Simulation summary

Crystal; Space group; System; Theory; Remark; Result
K3CrH6; Fm-3m; (110) surface, 11.9 Å film; DFT-PBEsol; -; total magnetic moment per atom 0.3 μ_B/atom
α-TeO2; P41212; (101) surface, 12.2 Å film; WC; -; IP 5.7 eV
Zr2RuGe2; P4/mbm; -; PET-MAD-S 1.6 (machine-learned potential); -; formation energy per atom -0.8 eV per atom
Fe₃CrSb₄ (101̄0); P3̄m1; 10.2-Å-thick slab; DFT-r2SCAN; doubtful: it includes the strain energy of another functional's geometry; surface energy per unit area 0.9 J/m2
MnBeTe2; Cm; -; LC-ωPBE; not the ground state; total magnetic moment per atom 1.2 μ_B/atom
Zn₂Ni₆N; Fm3̄m; -; DFT-PBEsol; -; "ν_VRH 0.356; longitudinal sound speed in the polycrystalline material 5.830 km/s; vt (polycrystal) 2.754 km/s; Debye characteristic temperature from elastic data 422.7 K"
Sn₃Se₂S₄; P1̄; -; PET-OMat-S+D3(BJ) (machine-learned potential); -; formation energy per atom -0.5 eV per atom
AsSb₄P; Cm; -; r2SCAN+D3(BJ); -; "ρ 5.704 g/cm^3; ⟨dNN⟩ 2.646 Å; a-axis lattice constant 11.61 Å; b-axis lattice constant 3.982 Å; c lattice constant 8.433 Å; cell angle beta (conventional cell) 117.7 degrees"
Ir21Al2Cd; Immm; -; PET-MAD-S 1.6 (machine-learned potential); -; "vt (polycrystal) 2.635 km/s; Debye characteristic temperature from elastic data 359.5 K"
Sc2BiO; P4/nmm; -; DFT-r2SCAN; -; calculated band gap 0.0 eV
BYNO (Ba₂YNbO₆); Fm3̄m; (110) face, 5.9-Å-thick slab; HSE06@PBE; -; IP 6.2 eV
Mn₂WMoV₁₂; I4/mmm; -; DFT-r2SCAN; -; "ρ 7.929 g/cm^3; ⟨dNN⟩ 2.554 Å; a-axis lattice constant 5.924 Å; c lattice constant 11.95 Å; mean nearest-neighbour (NN) distance of molybdenum for a coordination number of 8 2.601 Å; mean nearest-neighbour (NN) distance of tungsten for a coordination number of 8 2.610 Å"
CdCu₂GeS₃Te; Cm; -; PET-OMAD-S+D3(BJ) (machine-learned potential); -; formation energy per atom -0.4 eV per atom
Ni₄MnCa₂As₃; P4̄m2; neutral V_{Ni} defect (site 2 of 3), 30 atoms per supercell, pure elements as reference; DFT (LDA); "not the ground state; doubtful: it includes the strain energy of another functional's geometry"; defect formation enthalpy ΔHf 0.9 eV
Mo₂W₃TaN₆; P3m1; -; DFT-HSE06; -; N(E) within ~0.4 eV of EF 0.527 states/eV per atom
GaIr₃Y₂Si₄; C222; Pb_{Si} defect (site 3 of 3), 1/12 substitution; DFT-HSE06; -; substitution energy E_sub 1.5 eV